Relaxed structures from a DFT study of Zn at the coincidence interface of Mo(110) with O-terminated α-quartz SiO2(0001)

They can include metastable forms and reference structures, such as a clean host or a free molecule. Learned potentials proposed many of the starting structures, and made any amorphous part.

A periodic cell (Mo101O72Si30Zn), relaxed in r2SCAN with the first 35 atoms held:
204
Lattice="-5.4572 7.7176 0 -11.8239 -5.1451 0 0.0711 -0.8247 23.7967" pbc="T T T"
Mo -11.497 -1.322 0.016
Mo -6.066 6.372 0.036
Mo -10.755 -3.882 0.142
Mo -14.227 -1.244 0.085
Mo -3.311 -1.147 0.101
Mo -9.755 1.146 0.109
Mo -10.728 4.047 0.104
Mo -8.928 -1.288 0.152
Mo -15.163 1.236 0.177
Mo -4.249 1.394 0.173
Mo -5.194 3.97 0.153
Si -12.531 -2.792 21.05
Si -7.523 -2.19 21.165
Si -2.848 -1.933 21.163
Si -14.877 1.474 21.179
Si -10.098 1.715 21.177
Si -5.642 1.717 21.191
O -11.284 -2.181 21.86
O -13.486 1.748 22.001
O -7.02 1.66 22.048
O -8.462 -3.113 22.134
O -4.182 -2.129 22.053
O -1.855 1.932 22.136
O -6.837 -1.115 22.19
O -10.925 0.724 22.181
O -9.459 2.805 22.216
O -1.784 -1.354 22.317
O -4.506 1.902 22.337
O -16.039 1.476 22.351
Mo -13.236 3.101 23.634
Mo -7.103 0.399 23.694
Mo -1.542 0.508 23.728
Mo -12.432 0.595 23.664
Mo -7.851 2.904 23.659
Mo -5.852 -2.061 23.792
Mo -11.585 2.622 2.143
Mo -11.581 -5.105 2.207
Mo -9.722 -2.565 2.225
Mo -13.321 0.017 2.228
Mo -10.666 0.047 2.243
Mo -7.889 -0.003 2.247
Mo -5.205 0.038 2.207
Mo -14.247 2.588 2.199
Mo -8.794 2.593 2.157
Mo -6.121 2.617 2.205
Mo -3.341 2.596 2.225
Mo -9.715 5.159 2.216
Mo -7.02 5.181 2.21
Mo -12.469 -2.541 2.252
Mo -7.018 -2.509 2.251
Mo -2.428 0.029 2.281
Mo -4.253 5.177 2.263
Mo -9.74 1.327 4.439
Mo -10.623 3.88 4.436
Mo -7.914 3.885 4.447
Mo -10.627 -3.837 4.468
Mo -11.541 -1.273 4.474
Mo -6.082 -1.272 4.452
Mo -3.37 -1.256 4.463
Mo -14.272 -1.249 4.476
Mo -8.831 -1.242 4.463
Mo -15.183 1.321 4.454
Mo -12.449 1.321 4.46
Mo -7.006 1.316 4.451
Mo -4.277 1.315 4.47
Mo -1.545 1.315 4.46
Mo -13.352 3.883 4.453
Mo -5.187 3.88 4.465
Mo -6.085 6.446 4.475
Mo -11.538 -5.105 6.674
Mo -9.717 -2.551 6.685
Mo -12.452 -2.539 6.661
Mo -7 -2.544 6.679
Mo -13.371 0.024 6.671
Mo -10.637 0.037 6.685
Mo -7.91 0.024 6.674
Mo -5.179 0.035 6.683
Mo -2.444 0.023 6.682
Mo -14.278 2.601 6.692
Mo -11.55 2.604 6.695
Mo -8.82 2.61 6.685
Mo -6.095 2.605 6.687
Mo -3.366 2.605 6.683
Mo -9.728 5.164 6.69
Mo -7 5.176 6.691
Mo -4.263 5.171 6.7
Mo -10.624 -3.799 8.917
Mo -14.284 -1.277 8.93
Mo -6.076 -1.282 8.91
Mo -3.379 -1.272 8.924
Mo -11.531 -1.207 8.9
Mo -8.856 -1.228 8.917
Mo -15.182 1.317 8.919
Mo -12.455 1.316 8.889
Mo -9.709 1.331 8.932
Mo -7.019 1.336 8.903
Mo -4.228 1.282 8.9
Mo -1.556 1.283 8.896
Mo -6.087 6.465 8.885
Mo -13.376 3.886 8.965
Mo -10.629 3.877 8.951
Mo -7.923 3.902 8.956
Mo -5.17 3.897 8.95
Zn -12.463 -2.524 10.904
Mo -11.542 2.463 10.946
Mo -7.002 5.335 10.942
Mo -7.892 -0.014 10.973
Mo -5.198 0.054 10.957
Mo -11.482 -5.1 11.052
Mo -7.11 -2.383 11.117
Mo -13.419 0.061 11.085
Mo -5.982 2.433 11.058
Mo -4.297 5.177 11.146
Mo -2.248 0.145 11.224
Mo -14.243 2.613 11.155
Mo -3.496 2.578 11.236
Mo -9.616 -2.505 11.251
Mo -10.838 -0.078 11.275
Mo -8.808 2.757 11.252
Mo -9.773 4.994 11.26
O -4.058 -0.817 12.485
O -10.165 -4.15 12.571
O -14.737 -0.912 12.57
O -8.989 0.809 12.556
O -12.71 2.781 12.681
O -7.213 2.847 12.721
O -5.822 5.061 12.677
O -5.861 -2.766 12.813
O -10.183 -1.373 12.928
O -0.618 0.038 12.901
O -2.963 1.394 12.881
O -12.48 0.124 12.958
Si -3.685 0.204 13.719
Si -11.92 3.738 13.729
Si -6.481 3.962 13.662
Si -11.151 -4.752 13.8
Si -13.586 -0.724 13.776
Si -9.309 -0.27 13.758
O -12.984 -2.125 14.266
O -15.723 1.739 14.343
O -7.996 -0.895 14.468
O -10.739 2.953 14.519
O -5.31 3.239 14.503
O -4.954 0.661 14.602
O -2.657 -0.527 14.712
O -7.526 4.62 14.691
O -7.524 -3.443 14.827
O -10.181 0.416 14.918
O -14.214 -0.122 15.131
O -11.499 -3.939 15.152
Si -5.41 1.949 15.465
Si -7.796 -2.05 15.595
Si -10.53 1.808 15.647
Si -8.08 5.836 15.579
Si -12.5 -2.77 15.658
Si -15.229 1.001 15.682
O -4.101 -2.305 16.04
O -6.914 1.72 15.977
O -4.688 5.514 16.427
O -9.124 -2.185 16.473
O -11.876 1.591 16.481
O -1.925 1.854 16.543
O -11.685 -1.757 16.619
O -6.573 -1.719 16.577
O -14.439 1.938 16.74
O -9.352 2.202 16.677
O -4.497 2.241 16.743
O -7.182 6.147 16.875
Si -5.131 -1.972 17.229
Si -7.878 1.913 17.255
Si -10.335 -1.911 17.493
Si -3.11 2.338 17.537
Si -5.721 6.067 17.541
Si -13.044 1.823 17.554
O -11.587 -5.364 18.048
O -4.696 -0.607 17.961
O -14.741 -1.302 18.081
O -7.792 0.569 18.154
O -7.444 3.172 18.168
O -10.558 4.519 18.281
O -10.103 -0.56 18.355
O -12.791 3.199 18.369
O -10.414 -3.128 18.532
O -13.065 0.6 18.605
O -3.223 1.379 18.826
O -5.798 5.107 18.823
Si -10.957 -4.463 19.221
Si -8.78 -0.168 19.207
Si -13.912 -0.594 19.277
Si -4.071 0.085 19.268
Si -11.526 3.673 19.262
Si -6.691 3.903 19.393
O -12.974 -1.703 19.948
O -8.19 -1.514 19.861
O -10.847 2.367 19.908
O -3 -0.872 19.981
O -15.195 2.562 20.029
O -5.658 2.942 20.154
O -12.134 -4.151 20.273
O -5.278 0.418 20.296
O -14.856 0.03 20.438
O -8.99 0.815 20.447
O -6.403 -3.139 20.531
O -7.764 4.426 20.483

A periodic cell (Mo100O72Si30Zn), relaxed in r2SCAN with the first 35 atoms held:
203
Lattice="-5.4572 7.7176 0 -11.8239 -5.1451 0 0.0711 -0.8247 23.7967" pbc="T T T"
Mo -11.497 -1.322 0.016
Mo -6.066 6.372 0.036
Mo -10.755 -3.882 0.142
Mo -14.227 -1.244 0.085
Mo -3.311 -1.147 0.101
Mo -9.755 1.146 0.109
Mo -10.728 4.047 0.104
Mo -8.928 -1.288 0.152
Mo -15.163 1.236 0.177
Mo -4.249 1.394 0.173
Mo -5.194 3.97 0.153
Si -12.531 -2.792 21.05
Si -7.523 -2.19 21.165
Si -2.848 -1.933 21.163
Si -14.877 1.474 21.179
Si -10.098 1.715 21.177
Si -5.642 1.717 21.191
O -11.284 -2.181 21.86
O -13.486 1.748 22.001
O -7.02 1.66 22.048
O -8.462 -3.113 22.134
O -4.182 -2.129 22.053
O -1.855 1.932 22.136
O -6.837 -1.115 22.19
O -10.925 0.724 22.181
O -9.459 2.805 22.216
O -1.784 -1.354 22.317
O -4.506 1.902 22.337
O -16.039 1.476 22.351
Mo -13.236 3.101 23.634
Mo -7.103 0.399 23.694
Mo -1.542 0.508 23.728
Mo -12.432 0.595 23.664
Mo -7.851 2.904 23.659
Mo -5.852 -2.061 23.792
Mo -11.586 2.624 2.142
Mo -11.583 -5.103 2.21
Mo -9.724 -2.566 2.229
Mo -13.321 0.015 2.23
Mo -10.662 0.048 2.247
Mo -7.888 -0.005 2.248
Mo -5.201 0.039 2.212
Mo -14.245 2.588 2.198
Mo -8.791 2.593 2.159
Mo -6.118 2.619 2.208
Mo -3.338 2.593 2.228
Mo -9.712 5.157 2.217
Mo -7.017 5.185 2.214
Mo -12.469 -2.539 2.253
Mo -7.016 -2.51 2.256
Mo -2.427 0.029 2.285
Mo -4.252 5.177 2.264
Mo -9.742 1.321 4.437
Mo -10.614 3.88 4.446
Mo -10.625 -3.829 4.461
Mo -11.543 -1.279 4.48
Mo -6.077 -1.271 4.452
Mo -3.362 -1.256 4.469
Mo -14.268 -1.249 4.481
Mo -8.83 -1.24 4.467
Mo -15.187 1.324 4.46
Mo -12.444 1.321 4.463
Mo -7.005 1.315 4.46
Mo -4.271 1.312 4.476
Mo -1.541 1.312 4.475
Mo -13.352 3.885 4.455
Mo -7.91 3.883 4.457
Mo -5.181 3.876 4.465
Mo -6.083 6.446 4.482
Mo -11.548 -5.105 6.694
Mo -12.449 -2.54 6.696
Mo -9.727 -2.55 6.696
Mo -6.991 -2.544 6.673
Mo -13.361 0.016 6.677
Mo -10.636 0.036 6.702
Mo -7.906 0.023 6.67
Mo -5.161 0.025 6.699
Mo -2.44 0.026 6.699
Mo -14.278 2.605 6.679
Mo -11.547 2.604 6.691
Mo -8.815 2.61 6.692
Mo -6.079 2.601 6.679
Mo -3.358 2.603 6.704
Mo -9.721 5.17 6.694
Mo -6.989 5.175 6.694
Mo -4.262 5.167 6.695
Mo -10.621 -3.807 8.922
Mo -14.276 -1.261 8.929
Mo -6.075 -1.271 8.906
Mo -8.848 -1.239 8.911
Mo -15.176 1.315 8.881
Mo -12.461 1.321 8.877
Mo -9.72 1.305 8.927
Mo -7.004 1.327 8.898
Mo -4.22 1.279 8.886
Mo -13.376 3.881 8.943
Mo -7.922 3.858 8.923
Mo -6.084 6.48 8.878
Mo -11.575 -1.252 9.024
Mo -3.299 -1.278 8.999
Mo -1.533 1.342 9.018
Mo -10.622 3.891 8.957
Mo -5.171 3.904 8.961
Mo -11.549 2.484 10.937
Mo -11.476 -5.127 10.976
Mo -7.885 -0.016 10.968
Mo -5.202 0.061 10.965
Mo -5.964 2.411 11.038
Zn -7.107 5.25 10.979
Mo -7.111 -2.392 11.095
Mo -13.437 0.101 11.057
Mo -14.246 2.604 11.141
Mo -4.26 5.252 11.082
Mo -9.598 -2.475 11.226
Mo -10.775 0.003 11.189
Mo -2.323 0.21 11.167
Mo -3.437 2.549 11.187
Mo -8.83 2.759 11.235
Mo -9.836 4.961 11.293
O -10.221 -4.109 12.525
O -14.704 -0.954 12.495
O -4.082 -0.824 12.507
O -8.923 0.809 12.578
O -5.802 5.063 12.553
O -12.731 2.762 12.68
O -7.219 2.889 12.657
O -5.892 -2.773 12.826
O -0.664 0.071 12.777
O -10.182 -1.366 12.874
O -12.446 0.029 12.857
O -2.98 1.415 12.871
Si -6.475 4.018 13.579
Si -11.214 -4.734 13.728
Si -13.575 -0.748 13.718
Si -9.312 -0.284 13.738
Si -3.708 0.227 13.709
Si -11.945 3.72 13.731
O -13.02 -2.133 14.277
O -15.798 1.742 14.273
O -8.019 -0.923 14.471
O -10.759 2.942 14.518
O -5.34 3.284 14.464
O -4.99 0.702 14.563
O -7.529 4.707 14.578
O -2.68 -0.461 14.733
O -7.556 -3.471 14.826
O -10.206 0.399 14.888
O -14.199 -0.053 15.026
O -11.559 -3.966 15.107
Si -5.432 1.992 15.428
Si -8.071 5.867 15.544
Si -7.804 -2.073 15.596
Si -15.235 1.035 15.607
Si -10.542 1.786 15.633
Si -12.519 -2.785 15.657
O -4.073 -2.313 16.034
O -6.927 1.755 15.963
O -4.653 5.516 16.397
O -9.114 -2.2 16.5
O -6.555 -1.749 16.546
O -11.883 1.566 16.473
O -11.677 -1.779 16.599
O -1.928 1.846 16.563
O -14.438 1.97 16.665
O -9.365 2.177 16.663
O -4.499 2.268 16.697
O -7.148 6.138 16.829
Si -5.12 -2 17.215
Si -7.89 1.903 17.246
Si -10.341 -1.92 17.497
Si -13.067 1.825 17.521
Si -3.133 2.336 17.529
Si -5.695 6.051 17.511
O -11.575 -5.386 18.049
O -4.709 -0.638 17.966
O -14.761 -1.311 18.086
O -7.799 0.546 18.128
O -7.471 3.151 18.179
O -12.803 3.192 18.35
O -10.556 4.483 18.258
O -10.118 -0.565 18.355
O -10.432 -3.132 18.537
O -13.112 0.604 18.574
O -3.266 1.373 18.809
O -5.792 5.075 18.78
Si -10.965 -4.471 19.223
Si -8.788 -0.169 19.198
Si -11.538 3.661 19.249
Si -13.927 -0.598 19.273
Si -4.091 0.071 19.267
Si -6.694 3.893 19.382
O -12.978 -1.698 19.948
O -8.211 -1.509 19.873
O -10.878 2.36 19.921
O -3.006 -0.866 19.985
O -15.198 2.565 20.034
O -5.66 2.939 20.151
O -12.145 -4.155 20.27
O -5.292 0.411 20.298
O -14.862 0.029 20.44
O -8.987 0.838 20.423
O -6.407 -3.124 20.502
O -7.756 4.434 20.474

A periodic cell (Mo100O72Si30Zn), relaxed in r2SCAN with the first 35 atoms held:
203
Lattice="-5.4572 7.7176 0 -11.8239 -5.1451 0 0.0711 -0.8247 23.7967" pbc="T T T"
Mo -11.497 -1.322 0.016
Mo -6.066 6.372 0.036
Mo -10.755 -3.882 0.142
Mo -14.227 -1.244 0.085
Mo -3.311 -1.147 0.101
Mo -9.755 1.146 0.109
Mo -10.728 4.047 0.104
Mo -8.928 -1.288 0.152
Mo -15.163 1.236 0.177
Mo -4.249 1.394 0.173
Mo -5.194 3.97 0.153
Si -12.531 -2.792 21.05
Si -7.523 -2.19 21.165
Si -2.848 -1.933 21.163
Si -14.877 1.474 21.179
Si -10.098 1.715 21.177
Si -5.642 1.717 21.191
O -11.284 -2.181 21.86
O -13.486 1.748 22.001
O -7.02 1.66 22.048
O -8.462 -3.113 22.134
O -4.182 -2.129 22.053
O -1.855 1.932 22.136
O -6.837 -1.115 22.19
O -10.925 0.724 22.181
O -9.459 2.805 22.216
O -1.784 -1.354 22.317
O -4.506 1.902 22.337
O -16.039 1.476 22.351
Mo -13.236 3.101 23.634
Mo -7.103 0.399 23.694
Mo -1.542 0.508 23.728
Mo -12.432 0.595 23.664
Mo -7.851 2.904 23.659
Mo -5.852 -2.061 23.792
Mo -11.587 2.62 2.147
Mo -11.581 -5.103 2.209
Mo -9.726 -2.563 2.23
Mo -13.322 0.015 2.232
Mo -10.667 0.046 2.248
Mo -5.207 0.04 2.207
Mo -14.249 2.587 2.202
Mo -8.799 2.594 2.159
Mo -6.126 2.616 2.208
Mo -3.339 2.596 2.228
Mo -9.718 5.158 2.216
Mo -7.019 5.182 2.209
Mo -12.469 -2.543 2.253
Mo -7.021 -2.511 2.255
Mo -7.893 -0.005 2.252
Mo -2.431 0.029 2.285
Mo -4.256 5.175 2.262
Mo -9.748 1.323 4.446
Mo -10.629 3.881 4.446
Mo -10.634 -3.838 4.474
Mo -14.274 -1.258 4.47
Mo -11.547 -1.272 4.491
Mo -6.084 -1.272 4.46
Mo -3.369 -1.251 4.458
Mo -8.838 -1.24 4.47
Mo -15.181 1.316 4.46
Mo -12.451 1.319 4.468
Mo -7.013 1.316 4.452
Mo -4.279 1.311 4.475
Mo -1.544 1.318 4.465
Mo -13.358 3.886 4.455
Mo -7.927 3.883 4.456
Mo -5.188 3.876 4.465
Mo -6.092 6.444 4.476
Mo -11.55 -5.1 6.68
Mo -9.726 -2.551 6.709
Mo -12.455 -2.538 6.698
Mo -7.015 -2.545 6.672
Mo -13.363 0.02 6.693
Mo -10.643 0.035 6.704
Mo -7.929 0.029 6.69
Mo -5.187 0.031 6.678
Mo -2.448 0.022 6.698
Mo -14.282 2.602 6.689
Mo -11.561 2.6 6.698
Mo -8.829 2.603 6.69
Mo -6.104 2.603 6.679
Mo -3.357 2.601 6.693
Mo -9.737 5.162 6.695
Mo -7.004 5.173 6.686
Mo -4.265 5.165 6.688
Mo -10.634 -3.819 8.921
Mo -14.287 -1.272 8.935
Mo -6.091 -1.279 8.903
Mo -3.374 -1.254 8.917
Mo -8.867 -1.23 8.901
Mo -15.194 1.323 8.88
Mo -12.459 1.301 8.886
Mo -7.021 1.322 8.898
Mo -4.238 1.289 8.893
Mo -10.632 3.906 8.927
Mo -5.172 3.899 8.927
Mo -6.086 6.456 8.87
Mo -11.558 -1.274 9.034
Mo -9.786 1.331 9.008
Mo -1.518 1.32 9.008
Mo -13.375 3.875 8.98
Mo -7.932 3.882 8.957
Mo -7.004 5.305 10.931
Mo -11.481 -5.139 11.034
Mo -7.886 -0.026 10.982
Mo -5.209 0.05 10.95
Mo -13.442 0.093 10.998
Mo -5.981 2.434 11.037
Zn -11.453 2.527 11
Mo -7.133 -2.369 11.089
Mo -2.307 0.056 11.148
Mo -14.273 2.543 11.106
Mo -4.29 5.187 11.118
Mo -9.667 -2.485 11.214
Mo -10.754 -0.149 11.209
Mo -3.514 2.53 11.205
Mo -9.743 4.983 11.246
Mo -8.739 2.789 11.291
O -10.207 -4.117 12.508
O -14.693 -0.962 12.501
O -4.139 -0.83 12.511
O -8.966 0.807 12.571
O -12.749 2.721 12.61
O -5.876 -2.848 12.731
O -7.183 2.819 12.741
O -5.801 5.038 12.655
O -12.411 0.015 12.787
O -0.635 0.093 12.834
O -2.956 1.371 12.83
O -10.156 -1.402 12.925
Si -13.539 -0.738 13.686
Si -3.678 0.2 13.699
Si -11.964 3.673 13.659
Si -6.453 3.954 13.66
Si -11.176 -4.712 13.758
Si -9.3 -0.284 13.753
O -12.985 -2.119 14.263
O -15.747 1.774 14.288
O -7.983 -0.898 14.468
O -10.781 2.909 14.47
O -5.276 3.245 14.503
O -4.915 0.673 14.618
O -2.632 -0.535 14.672
O -7.5 4.615 14.681
O -7.552 -3.46 14.755
O -10.199 0.387 14.905
O -14.138 -0.022 14.999
O -11.517 -3.935 15.131
Si -5.39 1.957 15.469
Si -7.788 -2.083 15.565
Si -15.191 1.039 15.608
Si -10.532 1.792 15.619
Si -8.046 5.841 15.56
Si -12.505 -2.764 15.654
O -4.057 -2.302 16.049
O -6.898 1.725 15.966
O -4.619 5.518 16.386
O -9.111 -2.205 16.458
O -6.55 -1.784 16.539
O -11.852 1.584 16.493
O -1.929 1.857 16.536
O -11.677 -1.763 16.613
O -9.337 2.205 16.621
O -14.408 1.968 16.678
O -4.501 2.255 16.76
O -7.121 6.163 16.832
Si -5.113 -1.992 17.22
Si -7.876 1.911 17.234
Si -10.321 -1.92 17.479
Si -13.04 1.833 17.537
Si -3.108 2.335 17.543
Si -5.665 6.051 17.504
O -11.544 -5.389 18.048
O -4.716 -0.619 17.96
O -14.73 -1.307 18.082
O -7.797 0.563 18.131
O -7.46 3.163 18.165
O -10.096 -0.568 18.34
O -10.541 4.502 18.277
O -12.79 3.207 18.357
O -10.405 -3.134 18.52
O -13.088 0.614 18.591
O -3.224 1.366 18.822
O -5.769 5.07 18.768
Si -10.947 -4.464 19.218
Si -8.778 -0.166 19.196
Si -13.911 -0.588 19.276
Si -4.082 0.077 19.264
Si -11.525 3.672 19.258
Si -6.684 3.898 19.374
O -8.193 -1.508 19.864
O -10.864 2.363 19.915
O -12.971 -1.689 19.957
O -3.009 -0.875 19.979
O -15.188 2.575 20.041
O -5.659 2.938 20.148
O -12.136 -4.144 20.255
O -5.283 0.416 20.296
O -14.862 0.034 20.432
O -8.991 0.826 20.43
O -6.402 -3.13 20.52
O -7.744 4.44 20.469

A periodic cell (Mo100O72Si30Zn), relaxed in r2SCAN with the first 35 atoms held:
203
Lattice="-5.4572 7.7176 0 -11.8239 -5.1451 0 0.0711 -0.8247 23.7967" pbc="T T T"
Mo -11.497 -1.322 0.016
Mo -6.066 6.372 0.036
Mo -10.755 -3.882 0.142
Mo -14.227 -1.244 0.085
Mo -3.311 -1.147 0.101
Mo -9.755 1.146 0.109
Mo -10.728 4.047 0.104
Mo -8.928 -1.288 0.152
Mo -15.163 1.236 0.177
Mo -4.249 1.394 0.173
Mo -5.194 3.97 0.153
Si -12.531 -2.792 21.05
Si -7.523 -2.19 21.165
Si -2.848 -1.933 21.163
Si -14.877 1.474 21.179
Si -10.098 1.715 21.177
Si -5.642 1.717 21.191
O -11.284 -2.181 21.86
O -13.486 1.748 22.001
O -7.02 1.66 22.048
O -8.462 -3.113 22.134
O -4.182 -2.129 22.053
O -1.855 1.932 22.136
O -6.837 -1.115 22.19
O -10.925 0.724 22.181
O -9.459 2.805 22.216
O -1.784 -1.354 22.317
O -4.506 1.902 22.337
O -16.039 1.476 22.351
Mo -13.236 3.101 23.634
Mo -7.103 0.399 23.694
Mo -1.542 0.508 23.728
Mo -12.432 0.595 23.664
Mo -7.851 2.904 23.659
Mo -5.852 -2.061 23.792
Mo -11.585 2.618 2.143
Mo -11.583 -5.106 2.209
Mo -9.726 -2.566 2.225
Mo -13.322 0.012 2.233
Mo -10.664 0.043 2.246
Mo -5.205 0.036 2.21
Mo -14.247 2.586 2.201
Mo -8.796 2.592 2.159
Mo -6.121 2.615 2.205
Mo -3.34 2.594 2.226
Mo -9.716 5.157 2.217
Mo -7.019 5.18 2.212
Mo -12.468 -2.544 2.255
Mo -7.019 -2.514 2.252
Mo -7.89 -0.007 2.25
Mo -2.429 0.028 2.285
Mo -4.255 5.177 2.262
Mo -9.743 1.318 4.444
Mo -13.357 3.875 4.447
Mo -10.622 3.876 4.444
Mo -7.917 3.876 4.447
Mo -10.632 -3.84 4.474
Mo -14.268 -1.251 4.473
Mo -11.543 -1.282 4.483
Mo -6.081 -1.275 4.457
Mo -3.371 -1.259 4.465
Mo -8.832 -1.25 4.468
Mo -15.186 1.312 4.459
Mo -12.446 1.315 4.46
Mo -7.009 1.309 4.45
Mo -4.274 1.31 4.478
Mo -1.548 1.315 4.466
Mo -5.183 3.87 4.468
Mo -6.089 6.443 4.475
Mo -11.553 -5.104 6.68
Mo -9.726 -2.563 6.695
Mo -7 -2.556 6.675
Mo -12.459 -2.548 6.699
Mo -13.368 0.006 6.684
Mo -10.648 0.021 6.696
Mo -7.912 0.015 6.672
Mo -5.188 0.031 6.679
Mo -2.444 0.021 6.699
Mo -14.275 2.597 6.684
Mo -11.555 2.593 6.692
Mo -8.809 2.588 6.699
Mo -6.098 2.6 6.682
Mo -3.359 2.588 6.702
Mo -9.729 5.16 6.683
Mo -7.006 5.173 6.684
Mo -4.263 5.163 6.687
Mo -10.627 -3.818 8.927
Mo -14.296 -1.273 8.941
Mo -6.098 -1.307 8.881
Mo -3.407 -1.252 8.932
Mo -8.879 -1.244 8.898
Mo -15.193 1.318 8.895
Mo -12.45 1.299 8.881
Mo -9.72 1.303 8.93
Mo -6.973 1.31 8.943
Mo -4.234 1.286 8.905
Mo -10.624 3.86 8.94
Mo -7.934 3.899 8.934
Mo -5.181 3.915 8.917
Mo -6.088 6.458 8.865
Mo -11.577 -1.275 9.012
Mo -1.531 1.309 9
Mo -13.374 3.864 8.963
Mo -7.945 -0.023 10.927
Mo -7.005 5.306 10.943
Mo -11.509 -5.119 11.029
Zn -5.245 -0.019 11.046
Mo -13.439 0.067 11.048
Mo -11.53 2.442 10.956
Mo -5.99 2.536 10.992
Mo -7.119 -2.379 11.07
Mo -2.251 0.053 11.144
Mo -14.223 2.572 11.136
Mo -4.295 5.21 11.122
Mo -9.583 -2.485 11.222
Mo -10.806 -0.033 11.218
Mo -3.575 2.529 11.164
Mo -8.793 2.787 11.271
Mo -9.733 4.974 11.254
O -10.182 -4.127 12.497
O -14.716 -0.974 12.497
O -4.012 -0.952 12.504
O -8.946 0.824 12.562
O -3.014 1.325 12.742
O -12.714 2.696 12.703
O -7.192 2.849 12.727
O -5.796 5.07 12.67
O -5.906 -2.81 12.752
O -12.435 -0.063 12.843
O -10.151 -1.38 12.887
O -0.627 0.13 12.857
Si -13.589 -0.795 13.718
Si -9.306 -0.265 13.735
Si -3.69 0.145 13.654
Si -11.949 3.717 13.71
Si -6.457 3.969 13.657
Si -11.148 -4.703 13.758
O -13.102 -2.195 14.314
O -15.746 1.767 14.294
O -8.008 -0.88 14.48
O -4.963 0.652 14.508
O -10.753 2.982 14.527
O -5.283 3.244 14.491
O -2.642 -0.473 14.715
O -7.493 4.657 14.673
O -7.568 -3.439 14.781
O -10.221 0.425 14.864
O -14.166 -0.05 15.02
O -11.445 -3.891 15.12
Si -5.362 1.925 15.417
Si -7.794 -2.054 15.582
Si -15.199 1.032 15.616
Si -10.516 1.813 15.627
Si -8.04 5.875 15.565
Si -12.479 -2.777 15.679
O -6.843 1.705 15.992
O -4.046 -2.289 16.051
O -4.628 5.518 16.395
O -9.092 -2.179 16.504
O -6.536 -1.755 16.526
O -11.832 1.603 16.507
O -11.651 -1.715 16.574
O -9.299 2.182 16.616
O -4.38 2.181 16.648
O -1.805 1.799 16.657
O -14.402 1.964 16.672
O -7.12 6.179 16.846
Si -5.11 -1.991 17.216
Si -7.843 1.895 17.239
Si -10.328 -1.892 17.488
Si -13.038 1.831 17.535
Si -3.064 2.302 17.545
Si -5.665 6.057 17.515
O -4.718 -0.626 17.974
O -11.524 -5.391 18.054
O -14.734 -1.326 18.072
O -7.782 0.55 18.142
O -7.443 3.154 18.168
O -10.552 4.489 18.258
O -10.106 -0.545 18.357
O -12.803 3.2 18.37
O -10.441 -3.112 18.52
O -13.09 0.601 18.577
O -3.258 1.376 18.844
O -5.772 5.076 18.78
Si -10.947 -4.455 19.223
Si -8.777 -0.162 19.204
Si -13.92 -0.596 19.266
Si -4.092 0.072 19.276
Si -11.53 3.67 19.255
Si -6.681 3.898 19.379
O -8.208 -1.51 19.872
O -10.867 2.365 19.918
O -12.979 -1.691 19.958
O -3.009 -0.872 19.984
O -15.186 2.591 20.052
O -5.654 2.94 20.153
O -12.14 -4.147 20.26
O -5.296 0.407 20.306
O -14.868 0.04 20.419
O -8.982 0.836 20.433
O -6.398 -3.12 20.511
O -7.747 4.438 20.47
